Computed values

At the DFT (LDA) level, an atomically thin sheet of MoWTe₂Se₂ (remark: doubtful: it includes the strain energy of another functional's geometry) shows a mixing energy relative to isostructural WMoSe₄ and WMoTe₄ sheets of 8.133 meV/atom.